gallium(III) nitride in No. 186, primary knock-on gallium atom, wz, primary knock-on atom with 4 N neighbours, 192 atoms, T = 0 K, launched along [-0.52 1 -0.48 0.13], 41° off a bond, passing 0.5 Å from the Ga atom 3.2 Å downrange / r2SCAN molecular dynamics (remark: not checked against measurements; from the kinematics of one head-on collision with a free atom) / threshold H ion energy for any lasting displacement damage 797 eV / threshold He ion energy for any lasting displacement damage 218 eV / threshold B ion energy for any lasting displacement damage 96.4 eV / threshold F ion energy for any lasting displacement damage 66.6 eV / threshold Ar ion energy for any lasting displacement damage 48.4 eV / threshold As ion energy for any lasting displacement damage 44.9 eV
gaseous VO(OMe)3, name: trimethoxooxovanadium / binary-encounter-Bethe (BEB) theory on G0W0 levels//ωB97X-D3(BJ) (remark: not checked against measurements) / peak electron-impact TICS 19.6 Å² / electron energy at the peak of the ionisation cross section 86 eV
the reaction SiHBr2* → SiBr2* + H* on Si-terminated HfSi(210) (axes b < c < a) / rev-vdW-DF2 (remark: not checked against measurements) / reaction energy at infinite separation of the adsorbed species 0.12 eV
diamond cubic Si in Fd-3m, Sn on Si's site next to Te on Si's site, in its lowest form at each charge / DD-r2SCAN / lowest principal value of the force dipole tensor at defect charge q = 0 (positive when it dilates the crystal) 8.4 eV / intermediate eigenvalue of the elastic dipole tensor in charge state 0 (positive for lattice expansion) 15.9 eV / largest eigenvalue of the defect force-dipole tensor at charge 0 (positive when the defect expands the lattice) 15.9 eV
the gas-phase abstraction WCl5 + GeH3 → WCl4 + GeH3Cl / PBE0-D3(BJ)//ωB97X-D3(BJ) (remark: the same calculation in ωB97M-V missed its lab check on transition metals' reaction enthalpies; strong spin-orbit coupling is left out) / heat of reaction ΔH at 298 K -147.5 kJ/mol
IrO2 in P42/mnm, dissolved Co, rich limits set by the pure elements or spontaneous vacancies, ignoring other compounds / optB86b-vdW on r2SCAN geometries (remark: the same calculation in r2SCAN missed its lab check; this route is in doubt) / Ir-rich equilibrium activation enthalpy of diffusion via V_Ir, with its most stable site as the zero of energy 7.15 eV / equilibrium activation energy Q for diffusion via Ir vacancies in the O-rich limit, measured from its lowest-energy site 4.31 eV
amorphous In-Ga-Zn oxide (In:Ga:Zn = 3:1:2), O atom (bonded to 3 In and 1 Zn; 2.70 Å from the defect) at an O vacancy with one H 2.3 Å away (charge -1; as H on metal; the missing O was bonded to 3 In and 1 Ga; the metals nearest to the vacant site are Ga at 1.8 Å, In at 2.1 Å, In at 2.3 Å, In at 2.7 Å and Zn at 3.0 Å) / HSE06 on r2SCAN geometries (remark: such values missed their lab check; a learned potential made the glass; the structure isn't a minimum in HSE06; it may ionize in a larger cell; metals trap two of the electrons, and in HSE06 such forms are almost never as stable as charge +1) / oxygen-17 quadrupolar coupling C_Q 2.08 MHz
scission of surface-bound CHCHCCCHCHC into surface-bound CCHCHCC and C2H2 on Ir(100) / harmonic transition-state theory on optB88-vdW//rev-vdW-DF2 (remark: the same calculation in rev-vdW-DF2 missed its lab check on barriers) / log10 of the forward rate coefficient in s⁻¹ at 200 °C -0.9 / log10 of the forward rate coefficient in s⁻¹ at 300 °C 1.6 / log10 of the forward rate coefficient in s⁻¹ at 400 °C 3.3 / log10 of the reverse rate coefficient in s⁻¹ per surface site at 300 °C, for unit coverages of the reacting species 0.4